Computed values

Within HSE06-D3(BJ) on r2SCAN+rVV10 geometries, a bilayer of H-WSeTe (Se-W-Te from the bottom) on H-WSeTe (Te-W-Se from the bottom) in AbA AcA stacking (sites lettered from the bottom, anions in capitals) (remark: not checked against measurements; sensitive to the layer spacing, which this method didn't relax) is found to have an energy relative to AbA BaB stacking of 149.16 meV per unit cell.
Within optB86b-vdW, a bilayer of H-WSTe (Te-W-S from the bottom) on H-WSTe (S-W-Te from the bottom) in AbA AcA stacking (sites lettered from the bottom, anions in capitals) (remark: not checked against measurements; sensitive to the choice of valence shells) is found to have an energy relative to AbA BaB stacking of 85.63 meV per unit cell and an interlayer spacing between the facing atomic planes of 4.136 Å.